DFT results

Compound	Symmetry	System	Functional	Remark	Result
substitutional N at a top-layer Si site of the Si-terminated C54-TiSi$_{2}$(111) surface	-	axes a < b < c, N relaxes off the site	r²SCAN+rVV10 on rescaled rev-vdW-DF2 geometries	the same calculation in rev-vdW-DF2 missed its lab check on pure metals; the clean surface is partly reconstructed	substitution energy of N for Si (N referenced to gas-phase NH$_{3}$ minus 3/2 H$_{2}$, Si to solid Si) 0.48 eV
H-covered 4H-SiC(0001) with bilayer steps, apart from the reacting sites	-	reaction BH2* → BH* + H* (decomposition of an adsorbed fragment; the group's H moves to a surface C atom that is two bonds from its site) at two neighbouring atoms of a step's edge (C-BH2 and bare C), 2.62 nm² cell	transition-state theory on HSE06-D3(BJ)//r²SCAN+rVV10	r2SCAN+rVV10 missed its lab check on barriers	lg(k/s⁻¹) at 1100 °C 9.9; lg(k/s⁻¹) at 1350 °C 10.4; lg(k/s⁻¹) at 1600 °C 10.7
an isolated pair of neutral Cr and La atoms	-	lowest electronic state found, spin-unrestricted	scalar-relativistic r²SCAN	spin-contaminated, so the true ground state's may differ	number of spin-up minus spin-down electrons with the atoms 0.4 Å apart 1; number of spin-up minus spin-down electrons with the atoms 2 Å apart 3; number of spin-up minus spin-down electrons with the atoms 2.2 Å apart 3
self-trapped-hole peroxide state (q = +2) in a-In-Ga-Zn-O with In:Ga:Zn = 5:1:6	-	on atoms within a few Å of an O site at the top of the valence band, originally bonded to Zn at 1.87 Å, Zn at 1.87 Å, Zn at 1.93 Å	r²SCAN	a learned potential made the glass; not checked against measurements, and a related check on crystals missed; one site in one model; the holes would rather be in the valence band	transition level ε(2+/0) measured down from the CBM 1.25 eV; transition level ε(2+/0) measured from the VBM -0.28 eV
HfO$_{2}$:Ca (3.12 cat%) in the monoclinic P21/c phase with compensating V_O on 1.56% of sites	-	clamped to the polar phase's (111) plane at +3% biaxial strain, in its own lowest orientation, one quasi-random Hf31CaO63 cell	LDA	not checked against measurements	shortest axis of the pseudocubic unit cell 4.919 Å; median of the three pseudocubic lattice parameters 5.082 Å; longest pseudocubic lattice parameter 5.288 Å
amorphous Si3N4 with 4.3 NH2 and 4.3 NH per nm², carrying the product of Mo(C6H6)2 → Mo(C6H6)* + C6H6	-	reaction Mo(C6H6)* + H2 → MoH(C6H6)* + H* (with that H on an atom that held the fragment, with further changes of bonds), 1.16 nm² cell	r²SCAN+rVV10	one patch of a glass that a learned potential made; the precursor's own reaction is doubtful; the slab has a lower form	H–N separation at the saddle point for the bond that forms 1.23 Å; Mo–H separation at the saddle point for the bond that forms 1.76 Å; interatomic H–H distance at the TS for a bond that breaks 1.24 Å; lower bound on the imaginary frequency along the reaction coordinate at the transition state 965 cm^-1; ΔE$_{ZPE}$ of the transition state with respect to the isolated reactants 0.05 eV
TiCl2	R3m	-	rev-vdW-DF2	not checked against measurements	harmonic formation enthalpy at 298 K relative to solid Ti and gaseous Cl$_{2}$ at 1 bar -1.712 eV per atom
selenium ad-atom on a single freestanding sheet of 2H-phase MoTe$_{2}$	-	-	HSE06	such sites, shapes and spins missed their lab check	Bader partial charge on the Se atom, cell charge -1 -0.56 e
ZrN	Fm-3m	Cl trapped at a vacancy of Zr, Cl next to 6 N and 4 Zr, including the vacancy's formation, Cl taken from Cl2 gas, removed Zr referred to the pure element	r²SCAN+rVV10 on rescaled r²SCAN geometries	not checked against measurements	heat of solution without zero-point correction 5.44 eV; impurity solution energy after r2SCAN zero-point correction 5.47 eV
the (10-12)[1-210] symmetric tilt grain boundary in hcp Os	-	-	r²SCAN	this method missed its lab check	grain-boundary energy γ$_{GB}$ 1.31 J m-2; areal excess volume 0.09 Å
B20 CoSi	-	Sb-on-Si substitution	RPBE	a doubtful electronic state; not checked against measurements	V$_{rel}$ 10.4 Å^3; dE_f/dε for biaxial strain in the (001) plane, tension positive -163 meV/%; ∂E$_{form}$/∂ε for [100] uniaxial loading with free lateral relaxation, tensile strain positive -58 meV/%
gaseous NiCl2(py)	-	name: dichloro(pyridine)nickel	ωB97M-V//ωB97X-D3(BJ)	not checked against measurements	ionisation energy (vertical) 9.90 eV; vertical electron affinity (VEA) 1.82 eV; EA_ad 1.93 eV; vertical electron detachment energy of the anion 2.06 eV
amorphous SiO2 with 4.1 OH per nm²	-	C atom (in C4H12NSi; bonded to 3 H and N; one of 2 alike) of the adsorbed product of the step O-H* + SiMe2(NMe2)2 → O-SiMe2(NMe2)* + HNMe2, coverage 0.69 per nm²	r²SCAN+rVV10	one small patch, and a learned potential made the glass; the surface is metastable, as it has a lower form; the product may have lower forms	minimum C–H bond length 1.09 Å; maximum bond distance r$_{max}$(C–H) 1.10 Å; internuclear distance of the carbon-nitrogen bond 1.47 Å; height z (z = 0 at the top heavy atom of the adsorbate-free surface) -0.7 Å
interstitial H near the interface of pseudomorphic Al0.25Ga0.75N on GaN(0001)	-	2.7 Å into the GaN from interface 1, the Ga face, (0001), of GaN against Al0.25Ga0.75N, bonded to 1 N at charge +1, bonded to 3 Ga at charge -1	r²SCAN	one site in one model; a metastable level in HSE06; the same calculation in HSE06 missed its lab check	0/-1 trap level above the GaN valence band edge 1.49 eV
Pca2₁ ZrO$_{2}$ with 18.8% Lu on cation sites, compensated by vacancies on 4.69% of O sites	-	stress-free, one quasi-random Zr26Lu6O61 cell, uniform polarization reversal through the tetragonal structure	HSE06 on r²SCAN+rVV10 geometries	not checked against measurements; the polar phase is strongly distorted; the reversed state isn't stable	barrier toward the tetragonal phase 3.8 meV per formula unit
gas-phase dissociative electron attachment e⁻ + TiF3(NMe2) → TiF2(NMe2) + F⁻	-	-	PBE0-D3(BJ)//ωB97X-D3(BJ)	not checked against measurements	thermochemical onset at 0 K 2.49 eV